{"compound": "Al(SeO3)Br·6H2O", "space_group": "R3", "method": "HSE06", "computed band gap [eV]": 6.09}
{"compound": "KCuF4", "space_group": "I4/mcm", "method": "HSE06", "computed band gap [eV]": 3.44}
{"compound": "MnPdF5", "space_group": "P-1", "method": "HSE06", "computed band gap [eV]": 2.84}
{"compound": "rubidium magnesium iodide", "space_group": "Pnma", "method": "HSE06", "computed band gap [eV]": 4.25}
{"compound": "Li4SrN2", "space_group": "P4_2/mnm", "method": "r2SCAN", "computed band gap [eV]": 0.88}
{"compound": "CsPb2InSe6", "space_group": "P1", "method": "HSEsol", "computed band gap [eV]": 1.38}
{"compound": "Sr2TaO3(BO3)", "space_group": "Cmcm", "method": "HSE06", "computed band gap [eV]": 5.47}
{"compound": "ordered Ba0.25Sr0.75CoO3", "space_group": "Pmm2", "method": "r2SCAN+U", "computed band gap [eV]": 1.44}